Simulation summary

- YAuAgIn intermetallic [F4̄3m, no. 216], (110) slab, 4.9 Å thick film: DFT-LDA work function 3.92 eV
- SrAgCu, (11-20) film, about 11 Å thick, with Au for the outermost Ag: HISS work function 3.07 eV
- W4Mn [I4/m], (100) surface, 10.3 Å film: HISS work function 4.09 eV
- B1 Co2 Sc1 Si1 [I4mm, no. 107], (100) slab, 3.6 Å thick film: r2SCAN meta-GGA work function 4.12 eV
- gold tin antimonide (Au₃Sn₂Sb), (110)-oriented film, thickness ≈ 13 Å, indices referred to the ordered cell, Si substituted for the outermost Sn: MS-B86bl work function 4.82 eV
- IrRhZnAl intermetallic [F4̄3m, no. 216], (110) slab, 4.2 Å thick film: DFT (PBEsol) work function 4.94 eV
- Ag₂Cu₅ intermetallic [R3̄m, no. 166], (0001) slab, 14.8 Å thick film: r2SCAN meta-GGA (remark: doubtful) work function 4.51 eV
- CaRuB [P4/nmm], (101) surface, 10.6 Å film: HSE06 hybrid DFT work function 3.92 eV